DFT results

With RPBE on r²SCAN geometries, we obtain for Rh on N's site in Ti2N [P42/mnm] (rich limits set by the pure elements or spontaneous vacancies, ignoring other compounds) (remark: not checked against measurements) a solution energy of Rh under Ti-rich conditions, relative to bulk Rh of 2.45 eV and a solution energy of Rh under N-rich conditions, relative to bulk Rh of 6.00 eV.
Calculations on F at a vacancy trap on the B sublattice of hexagonal HfB2 [P6/mmm, #191] (F next to 3 Hf and 4 B, including the vacancy's formation, F taken from F2 gas, removed B referred to the pure element) with RPBE on rescaled r²SCAN geometries (remark: not checked against measurements) yield a heat of solution without zero-point correction of 3.21 eV and a solution energy E_sol with r²SCAN ZPE of 3.27 eV.
With DD-PBE0 on r²SCAN geometries, we obtain for a single interstitial Rh atom in a-La2Si2O7 (charge 0, mean over cells' lowest sites) (remark: not checked against measurements; a learned potential made the glass) a dissolution energy with respect to a free Rh atom of -2.15 eV.
Calculations on an extra Pd atom in amorphous Cu50Zr50 (relaxed from the largest voids, mean over sites) with PBEsol on r²SCAN geometries (remark: not checked against measurements; a learned potential made the glass) yield an insertion energy relative to bulk Pd of -0.73 eV.
Calculations on one Ar atom in amorphous La2Si2O7 (at one cell's lowest site, centred 2.63 Å from the nearest atom of the undisturbed glass, closest contact Ar to O 2.80 Å) with PBE0-D3(BJ) on r²SCAN+rVV10 geometries (remark: not checked against measurements; a learned potential made the glass) yield an E_sol (vs. free gas, < 0 if bound) of 0.19 eV.
With DD-PBE0 on r²SCAN geometries, we obtain for a single interstitial Bi atom in a-La2O3 (charge -1, Fermi level at mid-gap, mean over cells' lowest sites) (remark: not checked against measurements; a learned potential made the glass; the glass settled further in some cells; this method may prefer other sites) a dissolution energy with respect to a free Bi atom of -1.25 eV.
With PBE0-D3(BJ) on r²SCAN+rVV10 geometries, we obtain for one H2 molecule in amorphous As2Se3 (at one cell's lowest site, centred 3 Å from the nearest atom of the undisturbed glass, closest contact H to Se 3.00 Å) (remark: not checked against measurements; a learned potential made the glass) an E_sol (vs. free gas, < 0 if bound) of -0.12 eV.
Calculations on the Ca_Ti defect in orthorhombic TiSi [Pnma, #62] with PBEsol on r²SCAN geometries (remark: not checked against measurements) yield a heat of solution of calcium (references: bulk Ca and bulk Ti) of 2.37 eV.
Calculations on a single interstitial Mo atom in a-Y2O3 (charge +5, Fermi level at mid-gap, mean over cells' lowest sites) with PBEsol on r²SCAN geometries (remark: not checked against measurements; a learned potential made the glass; the glass settled further in some cells) yield an insertion energy relative to bulk Mo of 1.47 eV and a dissolution energy with respect to a free Mo atom of -5.65 eV.
Calculations on the Ta_i defect in cubic ZrC [Fm-3m, #225] with r2SCAN meta-GGA (remark: not checked against measurements) yield a heat of solution of Ta from bulk tantalum of 8.14 eV.
Calculations on Li on Si's site in RuSi [Pm-3m] (rich limits set by the pure elements or spontaneous vacancies, ignoring other compounds) with optB86b-vdW on r²SCAN geometries (remark: not checked against measurements; may not be converged with the cell's size) yield a solution energy of Li under Ru-rich conditions, relative to bulk Li of -1.30 eV and a solution energy of Li under Si-rich conditions, relative to bulk Li of -0.70 eV.
With RPBE on r²SCAN geometries, we obtain for interstitial Au in TaN [P-62m] (remark: not checked against measurements; may not be converged with the cell's size; it pushes an atom of N off its site) a heat of solution of Au from bulk gold of 9.05 eV.
Calculations on a single Be impurity in carbon-doped silicon oxide (SiCOH) with 25% CH2 bridging (charge +2, Fermi level at mid-gap, mean over cells' lowest sites) with r²SCAN+rVV10 on r²SCAN geometries (remark: not checked against measurements; the glass is a bond-switching model) yield an insertion energy relative to bulk Be of 2.02 eV and a dissolution energy with respect to a free Be atom of -1.87 eV.
Calculations on the C_i defect in orthorhombic NiSi [Pnma, #62] (most stable site, C taken from diamond) with PBEsol on rescaled r²SCAN geometries (remark: not checked against measurements) yield a heat of solution without zero-point correction of 3.15 eV.
With PBEsol on r²SCAN geometries, we obtain for Sn on V's site in VN [P-6m2] (rich limits set by the pure elements or spontaneous vacancies, ignoring other compounds) (remark: not checked against measurements) a solution energy of Sn under V-rich conditions, relative to bulk Sn of 6.76 eV and a solution energy of Sn under N-rich conditions, relative to bulk Sn of 4.00 eV.
With PBEsol on r²SCAN geometries, we obtain for interstitial Sb in Pd2Si [P-62m] (remark: not checked against measurements; a lower, disordered structure isn't counted) a heat of solution of Sb from bulk antimony of 1.23 eV.
With PBEsol on rescaled r²SCAN geometries, we obtain for F at a vacancy trap on the C sublattice of trigonal Ta2C [P-3m1, #164] (F next to 6 Ta, including the vacancy's formation, F taken from F2 gas, removed C referred to the pure element) (remark: not checked against measurements) a heat of solution without zero-point correction of 1.42 eV and a solution energy E_sol with r²SCAN ZPE of 1.44 eV.
Calculations on the Li_Ni defect in cubic Ni3Si [Pm-3m, #221] with PBEsol on r²SCAN geometries (remark: not checked against measurements) yield a heat of solution of lithium (references: bulk Li and bulk Ni) of 0.40 eV.
Calculations on the Al_Ag defect in cubic Ag [Fm-3m, #225] with optB86b-vdW on r²SCAN geometries (remark: not checked against measurements) yield a heat of solution of Al from bulk aluminum of -0.34 eV.
With r2SCAN meta-GGA, we obtain for the Zr_Mo defect in hexagonal MoP [P-6m2, #187] (remark: not checked against measurements) a heat of solution of zirconium (references: bulk Zr and bulk Mo) of -0.74 eV.
With r2SCAN meta-GGA, we obtain for the Ni_Si defect in orthorhombic IrSi [Pnma, #62] (rich limits set by the pure elements or spontaneous vacancies, ignoring other compounds) (remark: not checked against measurements) a solution energy of Ni under Ir-rich conditions, relative to bulk Ni of 1.26 eV and a solution energy of Ni under Si-rich conditions, relative to bulk Ni of 2.72 eV.
With RPBE on rescaled r²SCAN geometries, we obtain for Cl at a vacancy trap on the Al sublattice of tetragonal TiAl [P4/mmm, #123] (Cl next to 4 Ti and 4 Al, including the vacancy's formation, Cl taken from Cl2 gas, removed Al referred to the pure element) (remark: not checked against measurements; run without spin, though r2SCAN would give the crystal moments) a heat of solution without zero-point correction of 1.78 eV and a solution energy E_sol with r²SCAN ZPE of 1.81 eV.
Calculations on an interstitial La solute atom in hydrogenated amorphous silicon carbonitride SiCN:H (21% H) (charge +1, Fermi level at mid-gap, mean over cells' lowest sites) with HSE06 on r²SCAN geometries (remark: not checked against measurements; the glass is a bond-switching model; the guest binds to a flaw of the glass in some cells; the glass settled further in some cells) yield a dissolution energy with respect to a free La atom of -7.71 eV.
Calculations on amorphous SiOCN with 11% H and one added Mg atom (charge +1, Fermi level at mid-gap, mean over cells' lowest sites) with r²SCAN+rVV10 on r²SCAN geometries (remark: not checked against measurements; the glass is a bond-switching model; charge or spin leaves the guest in some cells; the glass settled further in some cells) yield an insertion energy relative to bulk Mg of 0.08 eV and a dissolution energy with respect to a free Mg atom of -1.74 eV.